{"compound": "NaAlSe2", "space_group": "C2/c", "system": "+1.6% biaxial strain in the (001) plane, other dimensions held", "method": "PET-OMat-S+D3(BJ) (machine-learned potential)", "remark": "doubtful: it relaxed to a cell whose proportions differ from the given one's by over 8%; without LO-TO splitting", "maximum zone-center phonon frequency (no LO-TO splitting) [cm-1]": 405}
{"compound": "LuAgSSe", "space_group": "R-3m", "method": "DFT-PBEsol", "lowest optical-branch frequency at the BZ center (negative for an imaginary mode) [cm-1]": 50.47}